First-principles data

Q: What does r2SCAN with HSE06 band edges give for an iridium-for-zirconium substitution in ferroelectric orthorhombic ZrO₂ (remark: the carriers may be the host's own; a charge may not be stable; a further charge may be stable)?
A: The highest stable charge is 3 e.

Q: What does r2SCAN on r2SCAN+rVV10 geometries give for a C atom (bonded to 2 H, C and S) of intact adsorbed EtSH on bare (0001)-oriented cobalt surface (θ = 1.19 nm⁻²) (remark: at best metastable, as a reacted form is lower)?
A: The Bader charge of C (ground state) is -0.09 e, the Bader charge of C (with the core hole, counting its charge) is -1.06 e and the adsorbate's gain of Bader electrons with the core hole (which overstates the charge transfer) is 0.68.

Q: What does r²SCAN give for an O atom (bonded to 1 Ga and 2 Zn; 3.28 Å from the defect) at an O vacancy holding one H (charge -1; as H on metal; the missing O was bonded to 1 In and 3 Zn; nearest metals In at 1.6 Å, In at 1.8 Å, Zn at 2.0 Å, Zn at 3.6 Å and In at 3.9 Å) in melt-quenched amorphous InGaZnO₄ (quench rate 270 K/ps) (remark: not checked against measurements; a learned potential made the glass; metals trap two of the electrons, and in HSE06 such forms are almost never as stable as charge +1; includes a lasting rearrangement of the glass; without the cell's charged background, about 0.2 eV higher per unit of positive charge; with the core hole its sign may differ)?
A: The initial-state O 1s binding-energy shift (relative to its element's mean in the defect-free film) is -0.19 eV and the initial-state O 1s binding-energy shift (relative to the same atom without the defect) is -0.06 eV.

Task: estimate the CCSD(T) with measured sublimation enthalpies and rev-vdW-DF2's formation energy of the solid result for the deposition of RhAl(s) from Rh(CH₂CHCH₂)₃(g) and 3 AlH(CH₃)₂(g), releasing 2 Al(CH₃)₃(g) and 3 CH₃CHCH₂(g).
Answer: reaction enthalpy at 298 K -5.40 eV

Task: estimate the RPBE//r2SCAN+rVV10 result for the reaction O-TaCl4* + BEt3 → O-TaEtCl3* + BEt2Cl (ligand swap with a co-reactant; following O-H* + TaCl5 → O-TaCl4* + HCl; the grafted Ta is bonded to one O and one OH of the surface) on α-cristobalite SiO2(101) with 4.9 single silanols per nm² (1.63 nm² cell) (remark: not checked against measurements).
Answer: adsorption energy before reaction (negative if bound) 0.46 eV, reaction energy (from the separated reactants to the separated products) 0.21 eV, reaction energy (from the separated reactants to the separated products, at the best site found) 0.33 eV, reaction energy (from the separated reactants to the adsorbed products, before desorption) 0.88 eV and desorption energy of the gaseous product -0.68 eV

Task: estimate the RPBE on r2SCAN geometries result for a substitutional hafnium dopant in Ru (P6₃/mmc) (remark: not checked against measurements).
Answer: solution energy (against bulk Hf) -0.57 eV

Q: What does RPBE on rescaled r2SCAN geometries give for a free-standing 1.11 nm thick (001) film of NiSi (Pnma) (16 atomic layers, both faces Si-terminated and cut 0.59 Å above the next Ni layer)?
A: The density of states at the Fermi level is 0.392 states/(eV atom).

Q: What does RPBE//r2SCAN+rVV10 give for the reaction OH(surface) + HF(g) → F(surface) + H2O(g) on hydroxylated α-Al2O3(0001), with 15.3 bridging OH per nm², after replacing 0.7 OH per nm² by F (1.37 nm² cell) (remark: not checked against measurements)?
A: The mean reaction energy (from zero up to this coverage) is -0.82 eV.

Task: estimate the r2SCAN+rVV10 + SOC result for a lone Pd adatom on free-standing Cairo-pentagonal monolayer PdS₂ (remark: such values missed their lab check).
Answer: transition level above valence band (+1/0) -0.25 eV, transition level below conduction band (+1/0) 1.66 eV, transition level relative to the vacuum level (+1/0) -5.99 eV, transition level above valence band (0/-1) 1.50 eV, transition level below conduction band (0/-1) -0.09 eV and transition level relative to the vacuum level (0/-1) -4.24 eV

Task: estimate the ωB97X-D3(BJ) result for the gas-phase ligand-exchange reaction Pt(CH₂CHCH₂)₂ + AlCl₃ → Pt(CH₂CHCH₂)Cl + Al(CH₂CHCH₂)Cl₂.
Answer: Pt-C distance (reacting bond in the first reactant) 2.11 Å, Pt-C Mayer bond order (reacting bond in the first reactant) 1.77, Hirshfeld charge on the Pt in the first reactant 0.27 e, Al-Cl distance (reacting bond in the second reactant) 2.07 Å, Al-Cl Mayer bond order (reacting bond in the second reactant) 1.27 and Hirshfeld charge on the Al in the second reactant 0.54 e

Q: What does LAK with a full core hole on r2SCAN geometries give for an O atom (neighbours In at 2.05 Å (which has 5 O), In at 2.09 Å (5 O), In at 2.17 Å (5 O); 2.78 Å from the defect) at an O vacancy (charge +2; the missing O was bonded to 4 In; nearest metals In at 2.1 Å, In at 2.2 Å, In at 2.9 Å, In at 3.0 Å and In at 3.9 Å) in amorphous In2O3 (1 eV broadening, energy scale calibrated to ZnO's measured peak) (remark: not checked against measurements; a learned potential made the glass)?
A: The peak cross-section of the O K-edge absorption (1st of 4 peaks) is 1.16 Mb, the peak cross-section of the O K-edge absorption (2nd of 4 peaks) is 0.76 Mb, the peak cross-section of the O K-edge absorption (3rd of 4 peaks) is 0.44 Mb and the peak cross-section of the O K-edge absorption (4th of 4 peaks) is 0.42 Mb.

Q: What does RPBE ΔSCF on r2SCAN+rVV10 geometries give for an S atom (in F3S; bonded to 3 F, and to Ru of the surface) of reacted SF6 (split into F3S (on Ru), 2 × F (on Al and Ru) and F (on Al)) on pristine RuAl (110) facet (θ = 1.00 nm⁻²) (remark: its lab check passed, but had no case like this; other products may be lower)?
A: The core-level S 2p3/2 binding energy (from the Fermi level, calibrated to one measured line) is 166.89 eV.